Within rev-vdW-DF2, Al(CH3)(ads) on Mo(111) (slab area 1.2 × 10⁻¹⁴ cm² per cell) is found to have a Δq_Bader per adsorbate (mean, negative for electron gain) at 10.0 nm⁻² of 0.39 e, a surface work function at 10.8 adsorbates/nm² of 3.96 eV and a Δq_Bader per adsorbate (mean, negative for electron gain) at 10.8 nm⁻² of 0.42 e.